DFT-r2SCAN predicts that SrLa2GeN4 (Cmcm) has a La quadrupolar coupling constant C_Q (absolute value) of 13.9 MHz, a highest-frequency La NQR line of 2.92 MHz, a V_zz(Ge) of -14.5 ×10²¹ V/m², an electric field gradient asymmetry η at the germanium nucleus of 0.41, a Ge quadrupolar coupling constant C_Q (absolute value) of 68.7 MHz and a highest-frequency Ge NQR line of 11.3 MHz.
DFT-r2SCAN predicts that NbCoP (Pnma) has a Co quadrupolar coupling constant C_Q (absolute value) of 15.7 MHz, a highest-frequency Co NQR line of 3.06 MHz, a V_zz(P) of 2.06 ×10²¹ V/m² and an electric field gradient asymmetry η at the phosphorus nucleus of 0.06.
r²SCAN+rVV10 predicts that Cs2ThBr2Cl4 (C2/m) has a Th quadrupolar coupling constant C_Q (absolute value) of 1083 MHz, a highest-frequency Th NQR line of 297 MHz, a V_zz(Br) of 6.33 ×10²¹ V/m², an electric field gradient asymmetry η at the bromine nucleus of 0.52, a Br quadrupolar coupling constant C_Q (absolute value) of 47.3 MHz and a highest-frequency Br NQR line of 24.7 MHz.
DFT-r2SCAN predicts that Sc2MnRu3 (P6_3/mmc) has a Mn quadrupolar coupling constant C_Q (absolute value) of 31.1 MHz, a highest-frequency Mn NQR line of 9.33 MHz, a V_zz(Ru) of 3.90 ×10²¹ V/m², an electric field gradient asymmetry η at the ruthenium nucleus of 0.33, a Ru quadrupolar coupling constant C_Q (absolute value) of 43.3 MHz and a highest-frequency Ru NQR line of 12.7 MHz.
DFT-r2SCAN predicts that Rb2MgSn (Cmcm) has a Mg quadrupolar coupling constant C_Q (absolute value) of 19.4 MHz, a highest-frequency Mg NQR line of 5.81 MHz, a V_zz(Sn) of 2.70 ×10²¹ V/m² and an electric field gradient asymmetry η at the tin nucleus of 0.78.
DFT-r2SCAN gives CaZn2Ge2 (I4/mmm) a Zn quadrupolar coupling constant C_Q (absolute value) of 6.48 MHz, a highest-frequency Zn NQR line of 1.94 MHz, a V_zz(Ge) of 7.31 ×10²¹ V/m², an electric field gradient asymmetry η at the germanium nucleus of 0.00, a Ge quadrupolar coupling constant C_Q (absolute value) of 34.6 MHz and a highest-frequency Ge NQR line of 5.77 MHz.
DFT-r2SCAN gives NdZnAsO (P4/nmm) an As quadrupolar coupling constant C_Q (absolute value) of 0.576 MHz, a highest-frequency As NQR line of 0.288 MHz, a V_zz(O) of 0.67 ×10²¹ V/m², an electric field gradient asymmetry η at the oxygen nucleus of 0.00, an O quadrupolar coupling constant C_Q (absolute value) of 0.415 MHz and a highest-frequency O NQR line of 0.124 MHz.
DFT-r2SCAN gives Na2CaV4O12 (P4/nbm) a Ca quadrupolar coupling constant C_Q (absolute value) of 1.36 MHz, a highest-frequency Ca NQR line of 0.292 MHz, a V_zz(V) of -5.13 ×10²¹ V/m², an electric field gradient asymmetry η at the vanadium nucleus of 0.38, a V quadrupolar coupling constant C_Q (absolute value) of 6.45 MHz and a highest-frequency V NQR line of 1.36 MHz.
DFT-r2SCAN gives SrCu2GeSe4 (I222) a Cu quadrupolar coupling constant C_Q (absolute value) of 40.6 MHz, a highest-frequency Cu NQR line of 20.4 MHz, a V_zz(Ge) of 0.45 ×10²¹ V/m², an electric field gradient asymmetry η at the germanium nucleus of 0.31, a Ge quadrupolar coupling constant C_Q (absolute value) of 2.12 MHz and a highest-frequency Ge NQR line of 0.350 MHz.
DFT-r2SCAN predicts that Mg2Ni2Ga (C2/c) has a Ni quadrupolar coupling constant C_Q (absolute value) of 13.7 MHz, a highest-frequency Ni NQR line of 6.91 MHz, a V_zz(Ga) of -9.51 ×10²¹ V/m², an electric field gradient asymmetry η at the gallium nucleus of 0.40, a Ga quadrupolar coupling constant C_Q (absolute value) of 39.3 MHz and a highest-frequency Ga NQR line of 20.2 MHz.
DFT-r2SCAN predicts that HfAsS (Immm) has an As quadrupolar coupling constant C_Q (absolute value) of 150 MHz, a highest-frequency As NQR line of 77.6 MHz, a V_zz(S) of -1.98 ×10²¹ V/m², an electric field gradient asymmetry η at the sulfur nucleus of 0.12, a S quadrupolar coupling constant C_Q (absolute value) of 3.33 MHz and a highest-frequency S NQR line of 1.67 MHz.
DFT-r2SCAN predicts that Ba3SrTc2N6 (P-3m1) has a Tc quadrupolar coupling constant C_Q (absolute value) of 70.7 MHz, a highest-frequency Tc NQR line of 11.8 MHz, a V_zz(N) of 6.57 ×10²¹ V/m², an electric field gradient asymmetry η at the nitrogen nucleus of 0.31, a N quadrupolar coupling constant C_Q (absolute value) of 3.25 MHz and a highest-frequency N NQR line of 2.69 MHz.
DFT-r2SCAN predicts that Na2CoMn2S6 (C2/m) has a Co quadrupolar coupling constant C_Q (absolute value) of 7.85 MHz, a highest-frequency Co NQR line of 1.53 MHz, a V_zz(Mn) of 0.89 ×10²¹ V/m², an electric field gradient asymmetry η at the manganese nucleus of 0.57, a Mn quadrupolar coupling constant C_Q (absolute value) of 7.13 MHz and a highest-frequency Mn NQR line of 2.02 MHz.
DFT-r2SCAN predicts that TiMo2GaC2 (P6_3/mmc) has a Mo quadrupolar coupling constant C_Q (absolute value) of 1.01 MHz, a highest-frequency Mo NQR line of 0.302 MHz, a V_zz(Ga) of -13.4 ×10²¹ V/m², an electric field gradient asymmetry η at the gallium nucleus of 0.00, a Ga quadrupolar coupling constant C_Q (absolute value) of 55.5 MHz and a highest-frequency Ga NQR line of 27.8 MHz.
r²SCAN+U predicts that Ba3Mn2TiO9 (P63/mmc) has a Ti quadrupolar coupling constant C_Q (absolute value) of 6.11 MHz and a highest-frequency Ti NQR line of 1.31 MHz.
DFT-r2SCAN gives LiPd (P-6m2) a Pd quadrupolar coupling constant C_Q (absolute value) of 189 MHz and a highest-frequency Pd NQR line of 56.6 MHz.
r²SCAN+U predicts that MnO(SO4) (Pnma) has a S quadrupolar coupling constant C_Q (absolute value) of 2.21 MHz and a highest-frequency S NQR line of 1.16 MHz.
DFT-r2SCAN predicts that V2Cr6Mn (C2/m) has a Mn quadrupolar coupling constant C_Q (absolute value) of 16.4 MHz and a highest-frequency Mn NQR line of 4.62 MHz.
r²SCAN+rVV10 gives C4H6O2N2 (P2_1/c) a N quadrupolar coupling constant C_Q (absolute value) of 3.42 MHz and a highest-frequency N NQR line of 2.97 MHz.
DFT-r2SCAN predicts that Sr2Rh4InGe3 (P-4m2) has an In quadrupolar coupling constant C_Q (absolute value) of 80.1 MHz and a highest-frequency In NQR line of 13.4 MHz.
r²SCAN+rVV10 predicts that K2CuTaS4 (Fddd) has a Cu quadrupolar coupling constant C_Q (absolute value) of 8.17 MHz, a highest-frequency Cu NQR line of 4.25 MHz, a V_zz(Ta) of -12.0 ×10²¹ V/m², an electric field gradient asymmetry η at the tantalum nucleus of 0.73, a Ta quadrupolar coupling constant C_Q (absolute value) of 917 MHz and a highest-frequency Ta NQR line of 186 MHz.
DFT-r2SCAN gives Sr2NiZn7 (P-4m2) a Ni quadrupolar coupling constant C_Q (absolute value) of 1.54 MHz and a highest-frequency Ni NQR line of 0.772 MHz.
r²SCAN+rVV10 predicts that C6H8ClCuN2 (C2/c) has a Cl quadrupolar coupling constant C_Q (absolute value) of 12.5 MHz and a highest-frequency Cl NQR line of 6.38 MHz.
DFT-r2SCAN predicts that Zr3Rh2PdIn2Al (Amm2) has an Al quadrupolar coupling constant C_Q (absolute value) of 3.60 MHz and a highest-frequency Al NQR line of 1.06 MHz.